Simulation summary

We ran r2SCAN+rVV10 on C13H10N4O (space group P-1, #2) and found that its mean C Bader volume is 9.3 Å³, its mean H Bader volume is 6.2 Å³, its mean O Bader volume is 16.7 Å³ and its mean N Bader volume is 14.6 Å³. When BaCu2GaSn (space group P4/nmm, #129) is calculated with r2SCAN meta-GGA, the reflectivity at 450 nm is 47 %, the reflectivity at 550 nm is 60 %, the reflectivity at 633 nm is 65 % and the reflectivity at 650 nm is 66 %.